DFT results

LaNiSi2, slab model of the (11-20) surface, about 8 Å thick (on the ordered crystal's own axes) | HSE06 hybrid DFT | DOS near E_F (about ±0.2 eV): 0.250 states/eV per atom
orthorhombic Mg2PdO4 (Cmmm, orthorhombic), palladium-site copper, 1 in 4 | OFR2 (remark: doubtful: it includes the strain energy of another functional's geometry) | energy of substitution: 0.8 eV
Co3NiSe7S (Cm) | HSE06 hybrid DFT | calculated band-gap energy: 0.0 eV
cubic CsInBr3 (Fm-3m, cubic), (110) facet, 8.0 Å film | r2SCAN meta-GGA | E_vac − E_VBM: 6.0 eV
K2Pd2CoS4 (Fmmm), (110) surface, 10.5 Å film | HISS (remark: doubtful: this k-mesh is coarse for a metal) | electron affinity: 3.4 eV
ScHfAg, (001) film, about 12 Å thick ({001} on the underlying tetragonal axes), with Y for the outermost Sc | DFT (PBEsol) | mean NN distance: 2.946 Å | thickness d from the bottommost to the topmost atom: 10.51 Å | distance from a substituted site to the nearest host atom in the film: 3.103 Å
half-Heusler TiNiGe | DFT (PBEsol) | isotropic shear modulus μ (Hill approximation): 91.16 GPa | E_Hill: 230.0 GPa | C11: 265.9 GPa | C12: 108.5 GPa | C44: 100.5 GPa | Poisson's ratio (Voigt–Reuss–Hill average): 0.262
tetragonal CaZrV2O8 (I-4m2, tetragonal) | DFT (PBEsol) | bulk modulus B_0: 144 GPa